r²SCAN-D4//ωB97X-D3(BJ) predicts that RhF5I + HI → RhF4I2 + HF (gas-phase protonolysis) (remark: the same calculation in ωB97M-V missed its lab check on activation energies; spin-contaminated; a ground state's spin is unsure; a far lower saddle may exist) has an activation enthalpy at 298 K (from separated reactants, quartet path) of -54.4 kJ/mol.

r²SCAN+rVV10 gives the band of the bend of CH bonded to two C and Ru (mixed with the skeletal bend at CH bonded to two C and Ru; the 6th highest in wavenumber of 6 such; 5 modes per cell) at the reacting site after the step O-H* + RuCpEt(CO)2 → O-Ru(C5H5)(CO)2* + C2H6 on SiO2(101) (α-cristobalite, 4.9 single silanols/nm²) (in-plane cell area of 1.6 nm²) (remark: such values missed their lab check in r2SCAN+rVV10; the product may have lower forms) a harmonic wavenumber (intensity-weighted mean) of 845 cm-1 and a harmonic wavenumber with D in place of H of 669 cm-1.